Simulation summary

cubic AlP, tin replacing phosphorus (Sn(P)), defects of charge -1 at 1 × 10²⁰ cm⁻³, no scattering by free electrons or holes by r²SCAN + T-matrix and Boltzmann transport (remark: this method missed its lab check on dopants that give free carriers) -> mean phonon-defect scattering rate at 1 THz (mass perturbation only) 0.42 ns⁻¹, mean phonon-defect scattering rate at 1.5 THz (mass perturbation only) 3.0 ns⁻¹, mean phonon-defect scattering rate at 2 THz (mass perturbation only) 17 ns⁻¹, mean phonon-defect scattering rate at 3 THz (mass perturbation only) 220 ns⁻¹, mean phonon-defect scattering rate at 4 THz (mass perturbation only) 76 ns⁻¹, mean phonon-defect scattering rate at 6 THz (mass perturbation only) 51 ns⁻¹
3C-SiC in F-43m, Se on C's site, charge +2, no free-carrier scattering, 1e20 defects/cm³ by PBEsol (partly with r²SCAN force constants) + T-matrix and Boltzmann transport (remark: the same calculation in r2SCAN missed its lab check on dopants that give free carriers) -> mean phonon-defect scattering rate at 2 THz (mass perturbation only) 0.51 ns⁻¹, mean phonon-defect scattering rate at 3 THz (mass perturbation only) 3.6 ns⁻¹, mean phonon-defect scattering rate at 4 THz (mass perturbation only) 20 ns⁻¹, mean phonon-defect scattering rate at 6 THz (mass perturbation only) 260 ns⁻¹, mean phonon-defect scattering rate at 8 THz (mass perturbation only) 89 ns⁻¹, mean phonon-defect scattering rate at 12 THz (mass perturbation only) 70 ns⁻¹
beta-Si3N4, hydrogen replacing nitrogen (H(N)), +2 charged defects on the threefold-axis N site (2c), 1×10^20 per cm³, phonon scattering by free carriers not included by PBEsol (partly with r²SCAN force constants) + T-matrix and Boltzmann transport (remark: the same calculation in r2SCAN missed its lab check on dopants that give free carriers; this method makes the pure crystal's conductivity far too high; rough, as a distortion around the defect is nearly unstable) -> mean phonon-defect scattering rate at 2 THz (mass perturbation only) 0.031 ns⁻¹, mean phonon-defect scattering rate at 3 THz (mass perturbation only) 0.19 ns⁻¹, mean phonon-defect scattering rate at 4 THz (mass perturbation only) 0.36 ns⁻¹, mean phonon-defect scattering rate at 6 THz (mass perturbation only) 2.2 ns⁻¹, mean phonon-defect scattering rate at 8 THz (mass perturbation only) 11 ns⁻¹, mean phonon-defect scattering rate at 12 THz (mass perturbation only) 25 ns⁻¹
zinc-blende GaSb in F-43m, P on Sb's site, neutral, 1e20 defects/cm³ by PBEsol (partly with r²SCAN force constants) + T-matrix and Boltzmann transport (remark: the same calculation in r2SCAN missed its lab check; the host's gap nearly or wholly closes in this functional) -> mean phonon-defect scattering rate at 0.5 THz (mass perturbation only) 0.036 ns⁻¹, mean phonon-defect scattering rate at 1 THz (mass perturbation only) 0.69 ns⁻¹, mean phonon-defect scattering rate at 1.5 THz (mass perturbation only) 7.3 ns⁻¹, mean phonon-defect scattering rate at 2 THz (mass perturbation only) 25 ns⁻¹, mean phonon-defect scattering rate at 3 THz (mass perturbation only) 11 ns⁻¹
zinc blende InP, nitrogen replacing phosphorus (N(P)), uncharged defects, concentration 1×10^20 cm^-3 by r²SCAN + T-matrix and Boltzmann transport (remark: this method missed its lab check) -> mean phonon-defect scattering rate at 0.5 THz (mass perturbation only) 0.0011 ns⁻¹, mean phonon-defect scattering rate at 1 THz (mass perturbation only) 0.021 ns⁻¹, mean phonon-defect scattering rate at 1.5 THz (mass perturbation only) 0.18 ns⁻¹, mean phonon-defect scattering rate at 2 THz (mass perturbation only) 0.92 ns⁻¹, mean phonon-defect scattering rate at 3 THz (mass perturbation only) 0.74 ns⁻¹
diamond-cubic Ge in Fd-3m, substitutional magnesium (Mg(Ge)), defects of charge -2 at 1 × 10²⁰ cm⁻³, no scattering by free electrons or holes by PBEsol (partly with r²SCAN force constants) + T-matrix and Boltzmann transport (remark: the same calculation in r2SCAN missed its lab check on dopants that give free carriers; the host's gap nearly or wholly closes in this functional; sensitive to a small gap between the defect's levels) -> mean phonon-defect scattering rate at 0.5 THz (mass perturbation only) 0.0060 ns⁻¹, mean phonon-defect scattering rate at 1 THz (mass perturbation only) 0.10 ns⁻¹, mean phonon-defect scattering rate at 1.5 THz (mass perturbation only) 0.73 ns⁻¹, mean phonon-defect scattering rate at 2 THz (mass perturbation only) 4.5 ns⁻¹, mean phonon-defect scattering rate at 3 THz (mass perturbation only) 22 ns⁻¹, mean phonon-defect scattering rate at 4 THz (mass perturbation only) 4.9 ns⁻¹
sapphire (Al2O3), lanthanum replacing aluminum (La(Al)), 1 x 10^20 uncharged defects per cm³, lanthanum relaxed away from the ideal site by HSE06 (partly with r²SCAN force constants) + T-matrix and Boltzmann transport (remark: the same calculation in r2SCAN missed its lab check) -> mean phonon-defect scattering rate at 2 THz (mass perturbation only) 1.9 ns⁻¹, mean phonon-defect scattering rate at 3 THz (mass perturbation only) 20 ns⁻¹, mean phonon-defect scattering rate at 4 THz (mass perturbation only) 240 ns⁻¹, mean phonon-defect scattering rate at 6 THz (mass perturbation only) 110 ns⁻¹, mean phonon-defect scattering rate at 8 THz (mass perturbation only) 73 ns⁻¹, mean phonon-defect scattering rate at 12 THz (mass perturbation only) 42 ns⁻¹
zinc-blende GaAs in F-43m, Sb on Ga's site, neutral, 1e20 defects/cm³ by HSE06 (partly with r²SCAN force constants) + T-matrix and Boltzmann transport (remark: the same calculation in r2SCAN missed its lab check; rough, as its electronic state depends on the k-points; the force constants are rough) -> mean phonon-defect scattering rate at 0.5 THz (mass perturbation only) 0.0061 ns⁻¹, mean phonon-defect scattering rate at 1 THz (mass perturbation only) 0.13 ns⁻¹, mean phonon-defect scattering rate at 1.5 THz (mass perturbation only) 1.4 ns⁻¹, mean phonon-defect scattering rate at 2 THz (mass perturbation only) 15 ns⁻¹, mean phonon-defect scattering rate at 3 THz (mass perturbation only) 11 ns⁻¹, mean phonon-defect scattering rate at 4 THz (mass perturbation only) 2.3 ns⁻¹
zinc blende BP, ruthenium replacing boron (Ru(B)), defects of charge +1 at 1 × 10²⁰ cm⁻³, no scattering by free electrons or holes by HSE06 (partly with r²SCAN force constants) + T-matrix and Boltzmann transport (remark: the same calculation in r2SCAN missed its lab check on dopants that give free carriers; from a small supercell, whose images affect the defect strongly) -> mean phonon-defect scattering rate at 1.5 THz (mass perturbation only) 0.33 ns⁻¹, mean phonon-defect scattering rate at 2 THz (mass perturbation only) 1.2 ns⁻¹, mean phonon-defect scattering rate at 3 THz (mass perturbation only) 11 ns⁻¹, mean phonon-defect scattering rate at 4 THz (mass perturbation only) 100 ns⁻¹, mean phonon-defect scattering rate at 6 THz (mass perturbation only) 170 ns⁻¹, mean phonon-defect scattering rate at 8 THz (mass perturbation only) 80 ns⁻¹
α-Ga2O3, magnesium replacing gallium (Mg(Ga)), defects of charge -1 at 1 × 10²⁰ cm⁻³, no scattering by free electrons or holes by r²SCAN + T-matrix and Boltzmann transport (remark: this method missed its lab check on dopants that give free carriers) -> mean phonon-defect scattering rate at 1.5 THz (mass perturbation only) 0.096 ns⁻¹, mean phonon-defect scattering rate at 2 THz (mass perturbation only) 0.31 ns⁻¹, mean phonon-defect scattering rate at 3 THz (mass perturbation only) 1.7 ns⁻¹, mean phonon-defect scattering rate at 4 THz (mass perturbation only) 8.4 ns⁻¹, mean phonon-defect scattering rate at 6 THz (mass perturbation only) 37 ns⁻¹, mean phonon-defect scattering rate at 8 THz (mass perturbation only) 48 ns⁻¹
wurtzite AlN in P63mc, gadolinium replacing aluminum (Gd(Al)), uncharged defects, concentration 1×10^20 cm^-3 by r²SCAN + T-matrix and Boltzmann transport (remark: this method missed its lab check) -> mean phonon-defect scattering rate at 2 THz (mass perturbation only) 4.4 ns⁻¹, mean phonon-defect scattering rate at 3 THz (mass perturbation only) 56 ns⁻¹, mean phonon-defect scattering rate at 4 THz (mass perturbation only) 490 ns⁻¹, mean phonon-defect scattering rate at 6 THz (mass perturbation only) 100 ns⁻¹, mean phonon-defect scattering rate at 8 THz (mass perturbation only) 57 ns⁻¹, mean phonon-defect scattering rate at 12 THz (mass perturbation only) 74 ns⁻¹
rock salt MgO, nitrogen replacing oxygen (N(O)), uncharged, spin moment 1 μ_B per defect, 1e20 defects per cm³ by PBEsol (partly with r²SCAN force constants) + T-matrix and Boltzmann transport (remark: the same calculation in r2SCAN missed its lab check; leaves out scattering by the defect's spin or reorientation; the change in the bonds probably reaches beyond the atoms calculated; sensitive to a small gap between the defect's levels) -> mean phonon-defect scattering rate at 2 THz (mass perturbation only) 0.00060 ns⁻¹, mean phonon-defect scattering rate at 3 THz (mass perturbation only) 0.0029 ns⁻¹, mean phonon-defect scattering rate at 4 THz (mass perturbation only) 0.0087 ns⁻¹, mean phonon-defect scattering rate at 6 THz (mass perturbation only) 0.037 ns⁻¹, mean phonon-defect scattering rate at 8 THz (mass perturbation only) 0.057 ns⁻¹, mean phonon-defect scattering rate at 12 THz (mass perturbation only) 3.9 ns⁻¹